First-principles data

| Crystal | System | Theory | Remark | Result |
|---|---|---|---|---|
| unsupported (101) nanosheet comprising 5 cationic layers of t-Hf0.5Zr0.5O2 (P42/nmc) | indexing cell: 3.6 × 3.6 × 5.2 Å, cation order: alternating Hf/Zr planes, H2O coverage: 3 per 45 Å² cell on each face | one-shot HSE06 on r2SCAN+rVV10 orbitals and geometries | not checked against measurements; it may have no barrier to the lower form; sensitive to the arrangement of H; only metastable; the k-mesh can miss a band edge | χ (from bulk CBM, face with higher E_vac) 1.18 eV; bulk-based EA of the surface with the lower E_vac 0.89 eV |
| Pca2_1 ZrO2 (101) slab in vacuum (8 cation layers) | P ∥ c, 1 H2O(ads) per face and 1 H⁺ transferred (+ face → − face) per 37 Å² cell | r2SCAN+rVV10 | not checked against measurements; sensitive to the arrangement of H; the k-mesh can miss a band edge | χ (bulk CBM, P⁺ surface) 1.85 eV; electron affinity E_vac − EC (bulk EC, surface with negative bound polarization charge) 2.28 eV |